{"compound": "monoclinic HfO2", "space_group": "P21/c", "system": "C on O's site next to N on O's site, charge +1, at a 3-fold site of O, C1 symmetry, local vibrational mode: the only one, mainly a stretch of N-C", "method": "r²SCAN", "fraction of the mode's kinetic energy localized on the defect's C atom": 0.57, "fraction of the mode's kinetic energy localized on the defect's N atom": 0.43}
{"compound": "α-quartz silica", "system": "carbon atom occupying a silicon lattice site adjacent to a carbon atom occupying an oxygen lattice site, charge 0, C1 symmetry, local vibrational mode: the highest of 3, shared by the defect's C and C", "method": "r²SCAN", "kinetic energy distribution (KED) fraction of the mode for the defect C nearest O": 0.59, "KE(C)/KE(mode) for the defect C nearest C": 0.33, "fraction of the mode's kinetic energy on one O atom 1.33 Å from the defect C atom": 0.04, "fraction of the mode's kinetic energy on one O atom 1.34 Å from the defect C atom": 0.02, "angle between the c axis and the displacement of the defect C atom closest to O [deg]": 12}